First-principles data

Calculations on Sc6Bi3TeS2 (space group C2/m) with r²SCAN+SOC (remark: doubtful: it includes the strain energy of another functional's geometry) yield an energy of mixing from Sc2BiTe and Sc2BiS in the R-3m structure of 23.71 meV/atom.